Computed values

- cubic boron monoarsenide, (110) plane strained biaxially by +1%: r2SCAN ΔE vs. the undeformed cell 3.030 meV per atom, average in-plane normal stress (+ tensile, − compressive) 3.560 GPa
- tungstenite (tungsten(IV) sulfide) [#194], ε = -4.5% along [1$\bar{1}$00], all other strain components zero: r2SCAN+rVV10 ΔE vs. the undeformed cell 32.71 meV per atom, σ (uniaxial, tension positive) -13.33 GPa